DFT results

compound; space group; theory; remark; result
Ba4AsSbBr2; P2/m; DFT (r2SCAN); doubtful; hole mass (harmonic mean over directions) 0.826 m_e
Ge3SeTe2; P3m1; DFT (LDA); doubtful; hole mass (harmonic mean over directions) 0.155 m_e
Zn5SSe4; I-4; DFT-PBEsol; -; "hole mass (harmonic mean over directions) 0.246 m_e; shear modulus (Hill average) 29.96 GPa; Young's modulus (Hill average) 78.31 GPa; elastic constant C11 100.6 GPa; elastic constant C12 47.05 GPa"
InAl3As2Sb2; R3m; r²SCAN+rVV10; -; hole mass (harmonic mean over directions) 0.195 m_e